Crystal & Symmetry & System & Theory & Remark & Calculated E$_g$ (direct) [eV] \\
\hline
tetragonal Cd$_2$TeSO$_8$ & P$\bar{4}$m2 & at p = 1 GPa & r2SCAN & doubtful: the cell may not be fully relaxed & 2.887 \\